Calculated properties

* amorphous InZnO_x (In/Zn = 1/5), Zn atom (bonded to 4 O; 2.55 Å from the defect) at interstitial H (charge +1; as a hydroxyl; nearest metals Zn at 2.4 Å, Zn at 2.5 Å, Zn at 2.5 Å, Zn at 2.6 Å and Zn at 2.6 Å): HSE06 on r²SCAN geometries (remark: such values missed their lab check; a learned potential made the glass; includes a lasting rearrangement of the glass) ⁶⁷Zn NQCC (C_Q) 27.4 MHz
* amorphous GaZnO_x (Ga/Zn = 1/5), Zn atom (bonded to 4 O; 3.92 Å from the defect) at an O vacancy holding two H (charge 0; as two H on metals; the missing O was bonded to 1 Ga and 3 Zn; nearest metals Zn at 1.6 Å, Ga at 2.0 Å, Zn at 2.2 Å, Zn at 2.3 Å and Ga at 3.3 Å): HSE06 on r²SCAN geometries (remark: such values missed their lab check; a learned potential made the glass; the sign means little, as η is near 1) ⁶⁷Zn NQCC (C_Q) -13.3 MHz
* amorphous InZnO_x (In/Zn = 1/2), Zn atom (bonded to 5 O at 1.93 to 2.24 Å), sample 7, generated by quenching, no defect introduced: HSE06 on r²SCAN geometries (remark: such values missed their lab check; a learned potential made the glass) ⁶⁷Zn NQCC (C_Q) -29.6 MHz
* amorphous GaZnO_x (Ga/Zn = 1/2), Zn atom (bonded to 4 O at 1.92 to 2.09 Å), sample 6, generated by quenching, no defect introduced: HSE06 on r²SCAN geometries (remark: such values missed their lab check; a learned potential made the glass) ⁶⁷Zn NQCC (C_Q) 35.3 MHz